Simulation summary

When Ge3Si2C3 in Fmm2 is calculated with vdW-DF2, the volume is 14.9 Å³/atom.